DFT results

Calculations on wurtzite-stannite Cu₂ZnSnS₄ with BLYP yield a me* of 0.10 m_e. With GAM, we obtain for LiCuAg3Zn4 (Imm2) (+1.5% biaxial strain in the (010) plane) a V/N of 16.6 Å3/atom. Calculations on InPd6Te (P4/mmm) (+2% uniaxial strain along [110]) with MVS yield a density of states N(E) averaged over approximately EF ± 0.2 eV of 0.428 states/eV per atom. Calculations on Cr₂InC (P6₃/mmc) with DFT (PBEsol) yield a ΔHf of -0.02 eV atom⁻¹. Calculations on Pb₂SnTi₃O₉ (P4/mmm) with PBE0 yield a calculated min. direct gap of 3.076 eV. With OFR2, we obtain for MnNiCd₆ (I4/mmm) (at 12 GPa) a magnetic moment per atom of 0.00 μB per atom. Calculations on NdRu₂CP (Cmcm) with PBEsol+SOC yield a density of states N(E) averaged over approximately EF ± 0.2 eV of 1.274 states/eV per atom, a largest local magnetic moment (spin contribution) of 2.880 Bohr magnetons and a max. abs. orbital moment on a single atom of 1.973 Bohr magnetons. Calculations on IrPdGe₂Si₂ (R3̄m) with MACE-MPA-0 (machine-learned potential) yield a lowest Γ-point phonon frequency excluding acoustic modes (imaginary reported as negative) of 41.41 1/cm. With v2-sregTM, we obtain for TiIrO₃ (R3̄m) a magnetic moment per atom of 0.17 μB per atom. With DFT (r2SCAN), we obtain for Ir₂Co₃Ag (P3m1) a density of states N(E) averaged over approximately EF ± 0.2 eV of 0.646 states/eV per atom, a near-EF spin polarization of -38.67 % and a largest local magnetic moment (spin contribution) of 2.105 Bohr magnetons. With DFT (r2SCAN), we obtain for SrMnNiGe2 (F222) (I-4m2 order) a magnetic moment per atom of 0.68 μB per atom. Calculations on MgSc₂SnO₆ (P6̄m2) with TASK yield a calculated VBM–CBM gap of 2.37 eV.